Calculated properties

## InGaZnO4 (R3m) with Hf on 6.25% of the Ga sites (7.7×10²⁰ cm⁻³), crystal with Ga and Zn in separate layers, periodic array of neutral dopants, at the undoped r2SCAN lattice, no spin-orbit coupling
r2SCAN results
remark: the same calculation in HSE06 missed its lab check
calculated electron-induced band gap change in the pristine host (jellium model, equal carrier density): -0.001 eV
optical band gap widening (undoped host, same electron concentration, jellium background): 1.007 eV
conductivity effective mass of the undoped host with an equal electron concentration in jellium: 0.390 m₀
unscreened Drude plasma energy with the dopants replaced by jellium at the same free-electron density: 1.65 eV

## WS₂ (2H polytype, P63/mmc) containing 3.7×10²⁰ As atoms per cm³ on 1% of its S lattice sites, bulk layered structure, periodically repeated neutral impurities, r2SCAN+rVV10 lattice of the pure host, spin-orbit coupling not included
r2SCAN on r2SCAN+rVV10 geometries results
remark: the same calculation in HSE06 missed its lab check
calculated band gap change of the undoped host at the same hole concentration in a jellium background: 0.005 eV
hole effective mass from the plasma frequency (undoped host in jellium, same p): 0.713 m₀
unscreened plasma energy of the undoped host at the same hole concentration with a jellium background: 0.843 eV

## InGaZnO4 (R3m) with Ti on 11.1% of the Ga sites (1.4×10²¹ cm⁻³), crystal with Ga and Zn in separate layers, periodic array of neutral dopants, at the undoped r2SCAN lattice, no spin-orbit coupling
LAK on r2SCAN geometries results
remark: the same calculation in HSE06 missed its lab check
calculated electron-induced band gap change in the pristine host (jellium model, equal carrier density): 0.017 eV
optical band gap widening (undoped host, same electron concentration, jellium background): 1.343 eV
conductivity effective mass of the undoped host with an equal electron concentration in jellium: 0.465 m₀
unscreened Drude plasma energy with the dopants replaced by jellium at the same free-electron density: 2.01 eV

## 2H-WSe2 (P63/mmc) with P on 1.56% of the Se sites (5.0×10²⁰ cm⁻³), bulk layered crystal, periodic array of neutral dopants, at the undoped r2SCAN+rVV10 lattice, no spin-orbit coupling
LAK on r2SCAN+rVV10 geometries results
remark: the same calculation in HSE06 missed its lab check
calculated band gap change of the undoped host at the same hole concentration in a jellium background: 0.001 eV

## 4H-SiC:Sb (P63mc, [Sb] = 3.0×10²¹ cm⁻³, 6.25% of Si sites), periodically repeated neutral dopants, k site coordinated by 4 C, r2SCAN lattice constants of the pristine host, site symmetry 3m, no SOC
HSE06 on r2SCAN geometries results
remark: this method missed its lab check; another form is close in energy, and other methods may prefer it
calculated electron-induced band gap change in the pristine host (jellium model, equal carrier density): -0.092 eV
conductivity effective mass of the undoped host with an equal electron concentration in jellium: 0.482 m₀
unscreened Drude plasma energy with the dopants replaced by jellium at the same free-electron density: 2.94 eV

## As-substituted SnO₂ (P42/mnm, Sn-site dopant fraction x = 4.17%, N_As = 1.1×10²¹ cm⁻³), neutral dopants on a regular lattice, r2SCAN cell of the dopant-free crystal, SOC off
LAK on r2SCAN geometries results
remark: the same calculation in HSE06 missed its lab check
calculated electron-induced band gap change in the pristine host (jellium model, equal carrier density): -0.002 eV
optical band gap widening (undoped host, same electron concentration, jellium background): 1.446 eV
conductivity effective mass of the undoped host with an equal electron concentration in jellium: 0.407 m₀
unscreened Drude plasma energy with the dopants replaced by jellium at the same free-electron density: 1.97 eV

## ZnO (space group P63mc) doped with 2.6×10²¹ cm⁻³ La (6.25% of the Zn sublattice), neutral dopants on a regular lattice, r2SCAN cell of the dopant-free crystal, SOC off
TASK on r2SCAN geometries results
remark: the same calculation in HSE06 missed its lab check
calculated electron-induced band gap change in the pristine host (jellium model, equal carrier density): -0.145 eV
optical band gap widening (undoped host, same electron concentration, jellium background): 1.833 eV
conductivity effective mass of the undoped host with an equal electron concentration in jellium: 0.556 m₀
unscreened Drude plasma energy with the dopants replaced by jellium at the same free-electron density: 2.56 eV

## InP (F-43m) with Cd on 6.25% of the In sites (1.2×10²¹ cm⁻³), periodic array of neutral dopants, at the undoped r2SCAN+rVV10 lattice, no spin-orbit coupling
r2SCAN results
remark: the same calculation in HSE06 missed its lab check
calculated band gap change of the undoped host at the same hole concentration in a jellium background: 0.024 eV
optical gap widening in a charged cell of the undoped host with as many holes and a uniform negative background: 0.541 eV
hole effective mass from the plasma frequency (undoped host in jellium, same p): 0.547 m₀
unscreened plasma energy of the undoped host at the same hole concentration with a jellium background: 1.76 eV

## InGaZnO4 (R3m) with Si on 6.25% of the Ga sites (7.7×10²⁰ cm⁻³), crystal with Ga and Zn in separate layers, periodic array of neutral dopants, at the undoped r2SCAN lattice, no spin-orbit coupling
TASK on r2SCAN geometries results
remark: the same calculation in HSE06 missed its lab check
calculated electron-induced band gap change in the pristine host (jellium model, equal carrier density): -0.023 eV
optical band gap widening (undoped host, same electron concentration, jellium background): 0.906 eV
conductivity effective mass of the undoped host with an equal electron concentration in jellium: 0.399 m₀
unscreened Drude plasma energy with the dopants replaced by jellium at the same free-electron density: 1.63 eV

## InAs (F-43m) with Te on 6.25% of the As sites (1.1×10²¹ cm⁻³), periodic array of neutral dopants, at the undoped r2SCAN+rVV10 lattice, no spin-orbit coupling
HSE06 on r2SCAN geometries results
remark: this method missed its lab check
calculated electron-induced band gap change in the pristine host (jellium model, equal carrier density): -0.055 eV

## 3C-SiC (F-43m) at a substitutional Al doping level of 4.5×10²⁰/cm³ (0.926% of Si sites), neutral dopants on a regular lattice, r2SCAN cell of the dopant-free crystal, SOC off
r2SCAN results
remark: the same calculation in HSE06 missed its lab check
calculated band gap change of the undoped host at the same hole concentration in a jellium background: 0.011 eV
hole effective mass from the plasma frequency (undoped host in jellium, same p): 0.683 m₀
unscreened plasma energy of the undoped host at the same hole concentration with a jellium background: 0.951 eV

## InAs (F-43m) with Be on 3.12% of the In sites (5.6×10²⁰ cm⁻³), periodic array of neutral dopants, at the undoped r2SCAN+rVV10 lattice, no spin-orbit coupling
r2SCAN results
remark: the same calculation in HSE06 missed its lab check
calculated band gap change of the undoped host at the same hole concentration in a jellium background: 0.010 eV
optical gap widening in a charged cell of the undoped host with as many holes and a uniform negative background: 0.405 eV
hole effective mass from the plasma frequency (undoped host in jellium, same p): 0.476 m₀
unscreened plasma energy of the undoped host at the same hole concentration with a jellium background: 1.27 eV

## Cl-doped β-Ga₂O₃ (C2/m, 2.78% of O sites substituted, 1.6×10²¹ cm⁻³), neutral impurity under periodic boundary conditions, site surrounded by 3 Ga (1 being tetrahedral), site-symmetry group m (Cs), cell held at the undoped r2SCAN lattice, without spin-orbit coupling
HSE06 on r2SCAN geometries results
remark: this method missed its lab check
calculated electron-induced band gap change in the pristine host (jellium model, equal carrier density): -0.168 eV
optical band gap widening (undoped host, same electron concentration, jellium background): 1.290 eV
conductivity effective mass of the undoped host with an equal electron concentration in jellium: 0.450 m₀
unscreened Drude plasma energy with the dopants replaced by jellium at the same free-electron density: 2.20 eV

## 3C-SiC (F-43m) at a substitutional Al doping level of 7.6×10²⁰/cm³ (1.56% of Si sites), neutral dopants on a regular lattice, r2SCAN cell of the dopant-free crystal, SOC off
HSE06 on r2SCAN geometries results
remark: this method missed its lab check
calculated band gap change of the undoped host at the same hole concentration in a jellium background: -0.006 eV
hole effective mass from the plasma frequency (undoped host in jellium, same p): 0.659 m₀
unscreened plasma energy of the undoped host at the same hole concentration with a jellium background: 1.26 eV

## ZnO (space group P63mc) doped with 1.2×10²¹ cm⁻³ Ga (2.78% of the Zn sublattice), neutral dopants on a regular lattice, r2SCAN cell of the dopant-free crystal, SOC off
LAK on r2SCAN geometries results
remark: the same calculation in HSE06 missed its lab check
calculated electron-induced band gap change in the pristine host (jellium model, equal carrier density): -0.009 eV
optical band gap widening (undoped host, same electron concentration, jellium background): 1.313 eV
conductivity effective mass of the undoped host with an equal electron concentration in jellium: 0.469 m₀
unscreened Drude plasma energy with the dopants replaced by jellium at the same free-electron density: 1.86 eV

## carbon-doped GaAs (F-43m) with a dopant concentration of 6.9×10²⁰ atoms/cm³ (3.12% of the arsenic replaced), neutral dopants on a regular lattice, r2SCAN cell of the dopant-free crystal, SOC off
HSE06 on r2SCAN geometries results
remark: this method missed its lab check
calculated band gap change of the undoped host at the same hole concentration in a jellium background: -0.017 eV
optical gap widening in a charged cell of the undoped host with as many holes and a uniform negative background: 0.424 eV
hole effective mass from the plasma frequency (undoped host in jellium, same p): 0.401 m₀
unscreened plasma energy of the undoped host at the same hole concentration with a jellium background: 1.54 eV

## 2H-MoSe2 (P63/mmc) with Nb on 3.12% of the Mo sites (5.0×10²⁰ cm⁻³), bulk layered crystal, periodic array of neutral dopants, at the undoped r2SCAN+rVV10 lattice, no spin-orbit coupling
TASK on r2SCAN+rVV10 geometries results
remark: the same calculation in HSE06 missed its lab check
calculated band gap change of the undoped host at the same hole concentration in a jellium background: 0.005 eV

## 2H-WS2 (P63/mmc) with P on 6.25% of the S sites (2.3×10²¹ cm⁻³), bulk layered crystal, periodic array of neutral dopants, at the undoped r2SCAN+rVV10 lattice, no spin-orbit coupling
HSE06 on r2SCAN+rVV10 geometries results
remark: this method missed its lab check
calculated band gap change of the undoped host at the same hole concentration in a jellium background: -0.065 eV
hole effective mass from the plasma frequency (undoped host in jellium, same p): 0.759 m₀
unscreened plasma energy of the undoped host at the same hole concentration with a jellium background: 2.04 eV

## beryllium-doped InP (F-43m) with a dopant concentration of 7.3×10²⁰ atoms/cm³ (3.7% of the indium replaced), neutral dopants in a periodic supercell, lattice constants fixed at the undoped r2SCAN+rVV10 values, without SOC
LAK on r2SCAN geometries results
remark: the same calculation in HSE06 missed its lab check
calculated band gap change of the undoped host at the same hole concentration in a jellium background: 0.011 eV
optical gap widening in a charged cell of the undoped host with as many holes and a uniform negative background: 0.358 eV
hole effective mass from the plasma frequency (undoped host in jellium, same p): 0.558 m₀
unscreened plasma energy of the undoped host at the same hole concentration with a jellium background: 1.34 eV

## heavily doped β-Ga₂O₃ (C2/m) in which Zr occupies 2.5% of the Ga positions (N_Zr = 9.5×10²⁰ cm⁻³), neutral dopants periodically arranged on sites with 6-fold oxygen coordination, undoped lattice constants from r2SCAN, SOC omitted
HSE06 on r2SCAN geometries results
remark: this method missed its lab check
calculated electron-induced band gap change in the pristine host (jellium model, equal carrier density): -0.108 eV
optical band gap widening (undoped host, same electron concentration, jellium background): 0.978 eV
conductivity effective mass of the undoped host with an equal electron concentration in jellium: 0.404 m₀
unscreened Drude plasma energy with the dopants replaced by jellium at the same free-electron density: 1.80 eV

## silicon-doped InP (F-43m) with a dopant concentration of 3.1×10²⁰ atoms/cm³ (1.56% of the phosphorus replaced), neutral dopants in a periodic supercell, lattice constants fixed at the undoped r2SCAN+rVV10 values, without SOC
r2SCAN results
remark: the same calculation in HSE06 missed its lab check
calculated band gap change of the undoped host at the same hole concentration in a jellium background: 0.006 eV
optical gap widening in a charged cell of the undoped host with as many holes and a uniform negative background: 0.219 eV
hole effective mass from the plasma frequency (undoped host in jellium, same p): 0.497 m₀
unscreened plasma energy of the undoped host at the same hole concentration with a jellium background: 0.922 eV

## Si₃Ge:Ga (P-4m2, [Ga] = 7.5×10²⁰ cm⁻³, 6.25% of Ge sites), ordered alloy, periodically repeated neutral dopants, lattice constants fixed at the undoped r2SCAN values, no SOC
TASK on r2SCAN geometries results
remark: the same calculation in HSE06 missed its lab check
calculated band gap change of the undoped host at the same hole concentration in a jellium background: 0.017 eV
hole effective mass from the plasma frequency (undoped host in jellium, same p): 0.316 m₀
unscreened plasma energy of the undoped host at the same hole concentration with a jellium background: 1.81 eV

## Si₃Ge:Te (P-4m2, [Te] = 7.5×10²⁰ cm⁻³, 2.08% of Si sites), ordered alloy, periodic array of neutral dopants, site beside 2 Si and 2 Ge, at the undoped r2SCAN lattice, site symmetry mm2, no spin-orbit coupling
TASK on r2SCAN geometries results
remark: the same calculation in HSE06 missed its lab check; another form is close in energy, and other methods may prefer it
calculated electron-induced band gap change in the pristine host (jellium model, equal carrier density): -0.044 eV

## heavily F-doped In₂O₃ (Ia-3) with 2.08% substitution on the O sublattice (9.5×10²⁰ cm⁻³), neutral dopants on a regular lattice, r2SCAN cell of the dopant-free crystal, SOC off
r2SCAN results
remark: the same calculation in HSE06 missed its lab check
calculated electron-induced band gap change in the pristine host (jellium model, equal carrier density): -0.020 eV
optical band gap widening (undoped host, same electron concentration, jellium background): 1.206 eV
conductivity effective mass of the undoped host with an equal electron concentration in jellium: 0.388 m₀
unscreened Drude plasma energy with the dopants replaced by jellium at the same free-electron density: 1.84 eV

## 3C-SiC:Te (F-43m, [Te] = 3.0×10²¹ cm⁻³, 6.25% of C sites), neutral dopants on a regular lattice, r2SCAN cell of the dopant-free crystal, SOC off
TASK on r2SCAN geometries results
remark: the same calculation in HSE06 missed its lab check
calculated electron-induced band gap change in the pristine host (jellium model, equal carrier density): -0.166 eV
conductivity effective mass of the undoped host with an equal electron concentration in jellium: 0.426 m₀
unscreened Drude plasma energy with the dopants replaced by jellium at the same free-electron density: 4.43 eV

## magnesium-doped GaAs (F-43m) with a dopant concentration of 6.9×10²⁰ atoms/cm³ (3.12% of the gallium replaced), neutral dopants on a regular lattice, r2SCAN cell of the dopant-free crystal, SOC off
LAK on r2SCAN geometries results
remark: the same calculation in HSE06 missed its lab check
calculated band gap change of the undoped host at the same hole concentration in a jellium background: 0.000 eV
optical gap widening in a charged cell of the undoped host with as many holes and a uniform negative background: 0.414 eV
hole effective mass from the plasma frequency (undoped host in jellium, same p): 0.427 m₀
unscreened plasma energy of the undoped host at the same hole concentration with a jellium background: 1.49 eV

## SiGe:Al (F-43m, [Al] = 1.5×10²¹ cm⁻³, 6.25% of the Si sublattice), ordered alloy, periodically repeated neutral dopants, lattice constants fixed at the undoped r2SCAN values, no SOC
TASK on r2SCAN geometries results
remark: the same calculation in HSE06 missed its lab check
calculated band gap change of the undoped host at the same hole concentration in a jellium background: 0.035 eV
hole effective mass from the plasma frequency (undoped host in jellium, same p): 0.322 m₀
unscreened plasma energy of the undoped host at the same hole concentration with a jellium background: 2.50 eV

## InP (F-43m) with Ge on 6.25% of the P sites (1.2×10²¹ cm⁻³), periodic array of neutral dopants, at the undoped r2SCAN+rVV10 lattice, no spin-orbit coupling
TASK on r2SCAN geometries results
remark: the same calculation in HSE06 missed its lab check
calculated band gap change of the undoped host at the same hole concentration in a jellium background: 0.030 eV
optical gap widening in a charged cell of the undoped host with as many holes and a uniform negative background: 0.529 eV
hole effective mass from the plasma frequency (undoped host in jellium, same p): 0.526 m₀
unscreened plasma energy of the undoped host at the same hole concentration with a jellium background: 1.79 eV

## ZnO (space group P63mc) doped with 2.6×10²¹ cm⁻³ Ga (6.25% of the Zn sublattice), neutral dopants on a regular lattice, r2SCAN cell of the dopant-free crystal, SOC off
r2SCAN results
remark: the same calculation in HSE06 missed its lab check
calculated electron-induced band gap change in the pristine host (jellium model, equal carrier density): -0.057 eV
optical band gap widening (undoped host, same electron concentration, jellium background): 1.958 eV
conductivity effective mass of the undoped host with an equal electron concentration in jellium: 0.583 m₀
unscreened Drude plasma energy with the dopants replaced by jellium at the same free-electron density: 2.50 eV

## GaN (P63mc) with Sn on 2.08% of the Ga sites (9.2×10²⁰ cm⁻³), periodic array of neutral dopants, at the undoped r2SCAN lattice, no spin-orbit coupling
LAK on r2SCAN geometries results
remark: the same calculation in HSE06 missed its lab check
calculated electron-induced band gap change in the pristine host (jellium model, equal carrier density): -0.016 eV
optical band gap widening (undoped host, same electron concentration, jellium background): 1.277 eV
conductivity effective mass of the undoped host with an equal electron concentration in jellium: 0.419 m₀
unscreened Drude plasma energy with the dopants replaced by jellium at the same free-electron density: 1.74 eV

## WS₂ (2H polytype, P63/mmc) containing 5.7×10²⁰ As atoms per cm³ on 1.56% of its S lattice sites, bulk layered structure, periodically repeated neutral impurities, r2SCAN+rVV10 lattice of the pure host, spin-orbit coupling not included
TASK on r2SCAN+rVV10 geometries results
remark: the same calculation in HSE06 missed its lab check
calculated band gap change of the undoped host at the same hole concentration in a jellium background: 0.004 eV
hole effective mass from the plasma frequency (undoped host in jellium, same p): 0.740 m₀
unscreened plasma energy of the undoped host at the same hole concentration with a jellium background: 1.03 eV

## Si₃Ge:Te (P-4m2, [Te] = 7.5×10²⁰ cm⁻³, 6.25% of Ge sites), ordered alloy, periodically repeated neutral dopants, lattice constants fixed at the undoped r2SCAN values, no SOC
HSE06 on r2SCAN geometries results
remark: this method missed its lab check
calculated electron-induced band gap change in the pristine host (jellium model, equal carrier density): -0.077 eV